First-principles data

compound  symmetry  functional  E_f [eV atom⁻¹]
GdAu3O6  I41/a  r²SCAN  -1.10
Cd3S2Se  Fdd2, no. 43  r2SCAN+rVV10  -0.76
As4FO8Ta  P4mm, no. 99  HSE06  -1.67
F8Mo2Zn  P-1, no. 2  r2SCAN+U  -2.68
Co6FePt3  C2/m, no. 12  r²SCAN  -0.08
ErTi2Pt9  P4/mmm  r²SCAN  -1.01
Sn2As5  C2/m  r²SCAN  -0.02
HfN4Zr2  I-42d, no. 122  r²SCAN  -1.77